Relaxed structures from a DFT study of P on As's site at the As core of the 90° Shockley partial in GaAs (F-43m)

They can include metastable forms and reference structures, such as a clean host or a free molecule. Learned potentials proposed many of the starting structures, and made any amorphous part.

The defect in the dipole's cell (As287Ga288P), relaxed in r2SCAN:
576
Lattice="19.6274 -19.6999 0.0151 21.968 19.6999 -0.0305 0 0 16.0337" pbc="T T T"
Ga 22.721 -15.998 0.01
As 15.677 -13.531 0.011
As 22.623 -13.54 0.007
Ga 18 -12.71 0.011
As 10.982 -10.249 0.022
As 17.969 -10.25 0.008
Ga 20.289 -9.435 0.005
As 20.324 -6.976 0.006
As 27.201 -6.991 -0.001
Ga 22.641 -6.153 0.002
Ga 29.504 -6.201 0.018
Ga 8.596 -6.115 0.017
Ga 15.704 -6.138 0
As 8.503 -3.659 0.017
As 22.764 -3.692 0
As 29.561 -3.743 0.012
Ga 3.808 -2.866 0.014
Ga 18.192 -2.867 0
Ga 25.084 -2.863 -0.007
As 18.536 -0.423 0
Ga 1.102 0.415 0.021
As 35.428 2.83 -0.003
As 21.146 2.871 -0.004
As 14.361 3 -0.01
Ga 30.63 3.601 0.035
Ga 23.477 3.708 -0.007
Ga 37.745 3.712 -0.017
Ga 16.643 3.75 -0.001
As 30.611 6.092 0.022
As 16.711 6.186 0.005
As 23.584 6.163 -0.003
Ga 19.004 6.991 -0.002
Ga 25.914 6.976 0.001
Ga 32.939 6.963 -0.001
As 12.132 9.409 -0.014
As 19.023 9.438 0.002
As 25.948 9.437 -0.002
Ga 14.428 10.205 0.025
Ga 21.319 10.265 -0.007
Ga 28.274 10.26 0.01
As 21.279 12.72 -0.01
As 28.247 12.725 -0.006
Ga 16.684 13.468 -0.011
Ga 23.582 13.543 -0.013
As 23.471 15.999 -0.022
Ga 18.845 16.801 -0.022
As 3.444 -0.416 0.077
Ga 7.907 0.397 0.057
As 14.401 12.645 0.067
Ga 31.868 -3.005 0.208
Ga 13.89 0.617 0.268
As 32.425 -0.609 0.71
Ga 11.645 0.608 1.302
As 34.715 -0.608 1.737
Ga 12.179 -6.048 1.943
As 12.242 -3.566 1.851
As 28.791 -0.474 1.948
Ga 24.33 0.427 1.931
As 10.971 2.929 1.894
Ga 8.703 7.008 1.944
As 16.973 -16.815 2.008
Ga 19.282 -15.985 2.013
As 19.169 -13.533 2.012
As 26.045 -13.508 1.988
Ga 14.471 -12.741 2.017
Ga 21.476 -12.716 2.009
As 14.467 -10.259 2.01
As 21.439 -10.261 2.007
As 28.305 -10.26 1.988
Ga 30.614 -9.51 2
Ga 9.818 -9.387 2.03
Ga 16.802 -9.431 2.014
Ga 23.741 -9.435 2.006
As 30.604 -7.082 2.007
As 16.841 -6.963 2.019
As 23.769 -6.982 2.005
As 9.829 -6.896 2.016
Ga 19.178 -6.152 2.012
Ga 26.073 -6.176 2
As 5.024 -3.67 2.026
As 19.307 -3.691 2.016
As 26.166 -3.718 1.998
Ga 35.1 -3.028 2.005
Ga 21.644 -2.857 2.001
Ga 28.469 -2.932 2.013
Ga 14.686 -2.808 1.978
As 21.975 -0.409 1.984
Ga 17.503 0.412 2.031
Ga 39.267 0.433 1.969
As 4.236 2.87 1.998
As 17.72 2.869 2.004
As 24.648 2.874 1.983
Ga 34.155 3.576 2.011
Ga 20.022 3.699 2.003
Ga 27.025 3.67 1.99
Ga 6.491 3.751 1.96
Ga 13.213 3.818 1.968
As 27.092 6.138 1.998
As 34.101 6.077 1.995
As 13.27 6.237 2.001
As 20.129 6.154 2.002
Ga 29.442 6.935 2.035
Ga 15.574 6.984 2.009
Ga 22.437 6.987 2.002
As 15.58 9.42 2.025
As 22.472 9.445 2.001
As 29.466 9.425 2.011
Ga 17.869 10.241 2.007
Ga 24.787 10.271 2.001
As 17.829 12.69 2.005
As 24.76 12.732 1.995
Ga 20.114 13.524 1.995
Ga 27.079 13.569 2.001
As 20.001 15.978 1.982
Ga 22.281 16.816 1.98
As 21.952 19.273 1.984
Ga 32.886 -6.297 2.112
Ga 7.345 -2.792 2.063
As 15.213 -0.398 2.059
Ga 4.646 0.422 2.065
As 31.712 2.773 2.125
As 32.848 -3.863 2.234
As 7.029 -0.339 2.202
Ga 31.034 0.399 2.452
As 11.756 -0.361 3.632
Ga 11.193 -2.749 3.912
As 38.071 -0.428 3.913
Ga 27.647 0.406 3.902
Ga 35.688 0.419 3.878
Ga 9.858 3.799 3.923
As 9.846 6.231 3.941
As 20.435 -16.824 4.016
Ga 22.729 -15.997 4.02
As 15.676 -13.541 4.015
As 22.617 -13.546 4.014
Ga 18 -12.717 4.015
Ga 24.909 -12.724 4.007
As 10.983 -10.259 4.027
As 17.972 -10.258 4.013
As 24.865 -10.277 4.007
Ga 27.16 -9.481 3.997
Ga 13.306 -9.384 4.005
Ga 20.291 -9.441 4.011
As 20.328 -6.983 4.01
As 27.157 -7.046 4.005
As 13.325 -6.896 3.983
Ga 29.466 -6.335 4.011
Ga 22.641 -6.154 4.007
Ga 15.682 -6.107 4.02
Ga 8.674 -6 4.027
As 29.459 -3.919 4
As 36.232 -3.765 4.028
As 22.761 -3.698 4.002
As 15.78 -3.641 4.029
As 8.7 -3.493 4.031
Ga 3.783 -2.879 4.019
Ga 25.074 -2.875 3.998
Ga 18.163 -2.847 4.017
As 3.44 -0.423 4.017
As 25.348 -0.422 3.973
Ga 1.123 0.42 3.994
Ga 14.055 0.396 4.046
Ga 20.875 0.422 4.022
As 28.153 2.829 4.024
As 14.287 2.869 3.956
As 21.161 2.873 4.002
As 35.415 2.861 3.998
As 7.573 2.996 3.989
Ga 16.582 3.683 4.001
Ga 23.494 3.703 3.993
Ga 37.753 3.702 3.978
As 16.682 6.139 4.011
As 23.599 6.165 3.999
Ga 32.943 6.948 4.008
Ga 12.136 7.015 4.002
Ga 18.981 6.961 4.005
Ga 25.929 6.987 4.001
As 12.128 9.443 4.009
As 19.01 9.414 4.006
As 25.971 9.457 4
Ga 14.436 10.196 4.036
Ga 21.308 10.25 4.005
Ga 28.304 10.298 4.008
As 21.27 12.706 3.999
As 28.308 12.783 3.998
Ga 16.685 13.484 4.017
Ga 23.571 13.531 3.996
As 23.453 15.986 3.986
Ga 18.847 16.819 3.979
As 18.527 -0.405 4.075
Ga 30.572 3.614 4.125
As 30.6 6.099 4.073
As 14.419 12.626 4.076
Ga 31.667 -3.041 4.242
Ga 8.069 0.607 4.288
As 31.153 -0.637 4.77
Ga 10.308 0.598 5.326
As 28.852 -0.622 5.761
As 34.775 -0.479 5.926
Ga 39.247 0.42 5.927
As 10.941 2.921 5.905
As 16.958 -16.824 6.016
Ga 19.271 -15.997 6.02
As 19.16 -13.541 6.022
As 26.043 -13.506 6.025
Ga 14.51 -12.699 6.019
Ga 21.469 -12.724 6.02
As 21.431 -10.268 6.018
As 28.307 -10.262 6.001
As 14.486 -10.232 6.006
Ga 30.608 -9.486 6.029
Ga 9.819 -9.39 6.03
Ga 16.818 -9.422 6.015
Ga 23.733 -9.445 6.01
As 30.602 -7.055 6.038
As 16.856 -6.963 6.01
As 23.755 -6.995 6.013
As 9.829 -6.9 6.029
Ga 19.189 -6.151 6.013
Ga 26.059 -6.205 6.01
Ga 12.176 -6.05 6.008
As 26.127 -3.757 6.011
As 4.999 -3.702 6.014
As 19.318 -3.696 6.008
As 12.23 -3.563 6.005
Ga 28.425 -3.027 5.985
Ga 21.654 -2.863 6.009
Ga 35.076 -2.943 6.017
Ga 7.305 -2.812 6.014
As 21.99 -0.416 6.018
Ga 24.308 0.439 5.998
As 4.231 2.875 6.013
As 17.7 2.866 6.011
As 24.625 2.883 6.009
Ga 13.232 3.711 5.969
Ga 20.018 3.687 6.004
Ga 26.981 3.7 6.003
Ga 34.234 3.694 6.04
Ga 6.497 3.753 6.018
As 20.125 6.147 6.009
As 13.257 6.161 5.99
As 27.08 6.16 6.014
As 34.155 6.156 6.012
Ga 8.708 6.998 5.962
Ga 15.554 6.958 6.016
Ga 22.436 6.975 6.004
Ga 29.423 6.973 6.05
As 15.572 9.401 6.037
As 22.47 9.434 6.006
As 29.459 9.45 6.023
Ga 17.867 10.221 6.011
Ga 24.785 10.256 6.005
As 17.836 12.668 6.008
As 24.751 12.715 5.999
Ga 20.114 13.529 6.001
Ga 27.067 13.544 5.997
As 20.002 15.987 5.988
Ga 22.285 16.825 5.989
As 21.971 19.285 5.964
Ga 32.896 -6.291 6.091
Ga 14.642 -2.779 6.056
As 6.748 -0.402 6.094
Ga 4.467 0.412 6.055
Ga 17.327 0.42 6.071
As 32.864 -3.856 6.171
As 14.934 -0.33 6.197
As 31.908 2.827 6.153
Ga 32.55 0.445 6.46
As 10.198 -0.388 7.636
Ga 10.814 -2.774 7.912
As 25.509 -0.421 7.939
Ga 27.901 0.418 7.898
Ga 35.928 0.393 7.882
Ga 9.873 3.768 7.925
As 20.427 -16.826 8.028
Ga 22.72 -15.998 8.027
As 15.68 -13.529 8.028
As 22.622 -13.541 8.024
Ga 18.002 -12.709 8.028
Ga 24.905 -12.682 8.016
As 10.982 -10.249 8.039
As 17.97 -10.249 8.025
As 24.878 -10.238 8.016
Ga 13.316 -9.412 8.015
Ga 20.29 -9.434 8.023
Ga 27.182 -9.44 8.005
As 20.325 -6.975 8.023
As 27.2 -6.991 8.016
As 13.356 -6.94 7.99
Ga 22.642 -6.153 8.019
Ga 29.503 -6.202 8.035
Ga 8.596 -6.115 8.034
Ga 15.705 -6.138 8.017
As 36.225 -3.794 8.004
As 8.503 -3.659 8.034
As 15.833 -3.682 8.011
As 22.765 -3.692 8.017
As 29.56 -3.744 8.029
Ga 3.808 -2.867 8.031
Ga 18.192 -2.867 8.017
Ga 25.084 -2.863 8.01
As 18.537 -0.422 8.017
As 38.223 -0.436 7.965
Ga 1.102 0.415 8.038
Ga 20.857 0.423 8.001
As 35.445 2.829 8.021
As 7.629 2.877 7.998
As 21.148 2.872 8.014
As 28.191 2.857 7.985
As 14.361 3 8.006
Ga 23.48 3.708 8.013
Ga 37.756 3.713 8.005
Ga 16.643 3.751 8.015
As 30.605 6.107 8.049
As 9.84 6.203 7.961
As 16.711 6.186 8.021
As 23.585 6.163 8.015
Ga 12.138 6.977 7.992
Ga 19.004 6.991 8.014
Ga 25.915 6.975 8.021
Ga 32.941 6.962 8.018
As 12.132 9.409 8.003
As 19.022 9.438 8.019
As 25.949 9.436 8.016
Ga 14.428 10.204 8.042
Ga 21.32 10.264 8.01
Ga 28.275 10.258 8.03
As 21.279 12.72 8.006
As 28.248 12.723 8.012
Ga 16.685 13.464 8.007
Ga 23.582 13.543 8.004
As 23.47 15.998 7.994
Ga 18.846 16.799 7.996
As 3.444 -0.416 8.094
Ga 7.907 0.396 8.074
Ga 30.59 3.623 8.111
As 14.401 12.645 8.084
Ga 31.87 -3.015 8.231
Ga 13.89 0.617 8.285
As 32.425 -0.625 8.739
Ga 11.645 0.607 9.318
As 34.721 -0.614 9.758
As 12.242 -3.567 9.868
Ga 24.33 0.428 9.95
As 10.971 2.929 9.911
As 16.973 -16.815 10.033
Ga 19.281 -15.985 10.034
As 19.169 -13.533 10.029
As 26.045 -13.508 10.005
Ga 14.471 -12.742 10.033
Ga 21.476 -12.716 10.026
As 14.467 -10.26 10.026
As 21.439 -10.261 10.024
As 28.305 -10.26 10.005
Ga 30.614 -9.51 10.017
Ga 9.818 -9.387 10.047
Ga 16.802 -9.432 10.031
Ga 23.741 -9.434 10.023
As 30.604 -7.082 10.024
As 16.841 -6.963 10.036
As 23.769 -6.982 10.022
As 9.829 -6.896 10.034
Ga 19.178 -6.152 10.028
Ga 26.073 -6.175 10.017
Ga 12.179 -6.048 9.96
As 5.023 -3.67 10.043
As 19.307 -3.691 10.033
As 26.166 -3.718 10.015
Ga 35.103 -3.033 10.023
Ga 21.644 -2.857 10.018
Ga 28.469 -2.931 10.029
Ga 14.686 -2.808 9.995
As 28.789 -0.473 9.967
As 21.975 -0.409 10.001
Ga 17.503 0.412 10.048
Ga 39.267 0.432 9.988
As 4.236 2.87 10.016
As 17.719 2.869 10.02
As 24.649 2.874 10.008
Ga 34.156 3.575 10.026
Ga 20.022 3.699 10.02
Ga 27.025 3.669 10.023
Ga 6.491 3.751 9.977
Ga 13.213 3.818 9.985
As 27.092 6.138 10.02
As 34.101 6.076 10.013
As 13.27 6.237 10.017
As 20.129 6.154 10.019
Ga 8.703 7.008 9.961
Ga 15.574 6.983 10.026
Ga 22.437 6.987 10.02
As 15.58 9.42 10.041
As 22.472 9.445 10.018
As 29.466 9.426 10.035
Ga 17.869 10.241 10.024
Ga 24.787 10.271 10.018
As 17.829 12.69 10.024
As 24.76 12.732 10.012
Ga 20.114 13.524 10.012
Ga 27.079 13.569 10.018
As 20.001 15.977 10
Ga 22.281 16.816 9.997
As 21.953 19.273 10.002
Ga 32.888 -6.301 10.132
Ga 7.345 -2.792 10.08
As 15.213 -0.398 10.076
Ga 4.646 0.422 10.082
Ga 29.442 6.935 10.065
As 7.029 -0.339 10.219
As 31.714 2.773 10.171
As 32.852 -3.868 10.257
Ga 31.033 0.399 10.471
As 11.756 -0.361 11.649
Ga 11.193 -2.749 11.929
As 38.069 -0.428 11.931
Ga 27.646 0.409 11.923
Ga 35.686 0.419 11.896
Ga 9.858 3.799 11.94
As 20.437 -16.824 12.035
Ga 22.73 -15.996 12.038
As 15.673 -13.543 12.032
As 22.618 -13.545 12.031
Ga 17.998 -12.719 12.032
Ga 24.91 -12.723 12.024
As 10.982 -10.26 12.044
As 17.97 -10.26 12.03
As 24.866 -10.276 12.024
Ga 27.161 -9.479 12.014
Ga 13.305 -9.386 12.023
Ga 20.29 -9.442 12.028
As 20.328 -6.984 12.027
As 27.159 -7.044 12.022
As 13.325 -6.897 12
Ga 29.468 -6.331 12.027
Ga 22.64 -6.155 12.024
Ga 15.682 -6.108 12.037
Ga 8.674 -5.999 12.044
As 29.462 -3.914 12.017
As 36.231 -3.763 12.05
As 22.761 -3.699 12.019
As 15.78 -3.642 12.046
As 8.7 -3.492 12.047
Ga 3.783 -2.878 12.035
Ga 25.074 -2.875 12.015
Ga 18.162 -2.848 12.034
As 3.44 -0.423 12.034
As 25.348 -0.422 11.991
Ga 1.124 0.421 12.011
Ga 20.875 0.421 12.039
As 14.287 2.869 11.973
As 21.159 2.873 12.02
As 35.398 2.86 12.024
As 7.574 2.996 12.006
Ga 16.582 3.683 12.018
Ga 23.491 3.703 12.013
Ga 37.742 3.7 12.001
As 16.682 6.138 12.028
As 9.846 6.231 11.957
As 23.598 6.165 12.018
Ga 32.94 6.948 12.028
Ga 12.136 7.015 12.019
Ga 18.981 6.961 12.022
Ga 25.929 6.988 12.021
As 12.128 9.443 12.025
As 19.01 9.414 12.023
As 25.971 9.458 12.018
Ga 21.307 10.251 12.022
Ga 28.302 10.301 12.027
As 21.27 12.706 12.016
As 28.307 12.785 12.016
Ga 16.685 13.485 12.036
Ga 23.571 13.532 12.013
As 23.453 15.986 12.003
Ga 18.847 16.82 11.997
As 18.526 -0.405 12.092
Ga 14.055 0.396 12.063
As 28.174 2.827 12.053
As 30.605 6.083 12.1
Ga 14.437 10.193 12.054
As 14.42 12.623 12.094
Ga 30.615 3.591 12.204
Ga 31.67 -3.034 12.263
Ga 8.069 0.607 12.305
As 31.151 -0.624 12.795
Ga 10.309 0.598 13.343
As 28.848 -0.624 13.78
As 34.755 -0.463 13.942
Ga 39.246 0.42 13.944
As 10.941 2.921 13.921
As 16.955 -16.824 14.034
Ga 19.269 -15.997 14.037
As 19.159 -13.541 14.039
As 26.044 -13.506 14.042
Ga 14.502 -12.711 14.036
Ga 21.469 -12.725 14.037
As 21.431 -10.268 14.035
As 28.308 -10.262 14.018
As 14.481 -10.24 14.023
Ga 30.609 -9.485 14.046
Ga 9.818 -9.39 14.047
Ga 16.813 -9.427 14.032
Ga 23.733 -9.445 14.027
As 16.853 -6.966 14.027
As 23.755 -6.995 14.029
As 9.829 -6.9 14.045
Ga 19.187 -6.153 14.03
Ga 26.059 -6.205 14.027
Ga 12.176 -6.05 14.024
As 26.126 -3.758 14.027
As 4.998 -3.7 14.031
As 19.317 -3.697 14.025
As 12.229 -3.563 14.022
Ga 28.424 -3.028 14.003
Ga 21.653 -2.864 14.026
Ga 35.069 -2.931 14.034
Ga 7.305 -2.811 14.03
As 21.99 -0.417 14.034
Ga 24.307 0.439 14.015
As 4.232 2.876 14.03
As 17.698 2.865 14.028
As 24.627 2.883 14.025
Ga 13.232 3.711 13.986
Ga 20.016 3.687 14.021
Ga 26.985 3.696 14.019
Ga 6.498 3.754 14.035
As 20.124 6.147 14.025
As 34.144 6.142 14.029
As 13.257 6.161 14.007
As 27.082 6.158 14.031
Ga 8.709 6.999 13.979
Ga 15.554 6.957 14.034
Ga 22.435 6.976 14.021
As 22.469 9.434 14.023
As 29.459 9.449 14.039
Ga 17.867 10.221 14.028
Ga 24.784 10.257 14.021
As 17.836 12.668 14.026
As 24.75 12.716 14.016
Ga 20.114 13.529 14.018
Ga 27.067 13.546 14.014
As 20.002 15.988 14.005
Ga 22.285 16.826 14.006
As 21.971 19.285 13.981
As 30.602 -7.054 14.055
Ga 32.897 -6.292 14.108
Ga 14.642 -2.78 14.073
As 6.748 -0.402 14.111
Ga 4.468 0.412 14.072
Ga 17.327 0.42 14.088
Ga 34.174 3.674 14.06
Ga 29.426 6.972 14.066
As 15.573 9.4 14.055
As 32.864 -3.857 14.189
As 14.933 -0.33 14.214
P 31.917 2.821 14.175
Ga 32.532 0.503 14.469
As 10.198 -0.388 15.653
Ga 10.815 -2.774 15.929
Ga 27.9 0.419 15.913
Ga 35.923 0.397 15.895
Ga 9.873 3.768 15.941
As 20.428 -16.826 16.043
Ga 24.905 -12.681 16.033
As 24.878 -10.237 16.033
Ga 13.315 -9.414 16.031
Ga 27.182 -9.439 16.022
As 13.356 -6.941 16.007
As 36.222 -3.788 16.018
As 15.833 -3.683 16.028
As 25.509 -0.421 15.955
As 38.219 -0.434 15.98
Ga 20.856 0.423 16.017
As 7.629 2.878 16.015
As 28.21 2.855 15.991
As 9.841 6.203 15.978
Ga 12.138 6.977 16.008
